With MACE-MPA-0+D3(BJ) (machine-learned potential), we obtain for CsLiCdS$_{2}$ in I$\bar{4}$m2 an elastic stiffness c44 of 13.52 GPa, a Poisson's ratio (Voigt–Reuss–Hill average) of 0.237, a polycrystalline longitudinal sound velocity of 3.233 km/s, an aggregate shear-wave velocity V$_{S}$ of 1.898 km/s and a Debye temperature Θ$_{D}$ from the average sound velocity of 213.7 K.
With PET-OMAD-S (machine-learned potential), we obtain for Co2GaAl in P4/mmm a shear modulus (VRH average) of 88.43 GPa, a VRH Young's modulus of 228.2 GPa, an elastic stiffness c11 of 244.7 GPa, an elastic stiffness c12 of 154.1 GPa, an elastic stiffness c13 of 145.3 GPa and an elastic stiffness c33 of 253.9 GPa.
With DFT (r2SCAN), we obtain for SrPd$_{2}$In in P6$_{3}$/mmc a unit cell dimension a of 4.619 Å, a unit-cell parameter c of 10.28 Å, a mass density of 7.263 g cm⁻³, an average nearest-neighbor distance of 2.815 Å, a shortest Sr–X distance (X in the first shell) of 3.102 Å and a longest Sr bond length in the first coordination shell of 3.703 Å.
Calculations on Y$_{6}$Pd$_{2}$LiHg$_{3}$ in I4mm with MACE-MPA-0 (machine-learned potential) (remark: without LO-TO splitting) yield a highest phonon wavenumber at q = 0 (without LO–TO splitting) of 275 1/cm.
With SCAN+rVV10, we obtain for AgCuCo$_{2}$O$_{4}$ in P$\bar{6}$m2 (remark: doubtful) a hole eff. mass (directional harmonic avg.) of 7.498 m0.
Calculations on Pd$_{2}$P$_{4}$S$_{11}$O in P2 with DFT-PBEsol yield a conduction-band effective mass of 1.12 m0.
Calculations on YAlN$_{2}$ in C2/m with vdW-DF3-opt2 yield a calculated band-gap energy of 2.01 eV.
With DFT (LDA), we obtain for CaMg$_{2}$NBi in P4/mmm a volume of 18.2 A^3/atom.
Calculations on Mg$_{2}$Cd$_{2}$Zn$_{2}$SeS$_{5}$ in P1 with SevenNet-l3i5 (machine-learned potential) yield an enthalpy of formation of -0.93 eV/atom.
Calculations on GeAs2STe3 in R3m with DFT (LDA) (remark: doubtful: it includes the strain energy of another functional's geometry) yield an enthalpy of formation of -0.08 eV/atom.
Calculations on SrCa$_{2}$NAs in P4/mmm with PET-OMAD-S+D3(BJ) (machine-learned potential) yield an enthalpy of formation of -1.19 eV/atom.
Calculations on Li2HgI4 in I-42m (at 0.5 GPa) with HSE06+BSE yield a binding energy E$_{bind}$ of the lowest momentum-direct exciton of 0.482 eV and a first bright exciton energy E$_{X}$ of 2.564 eV.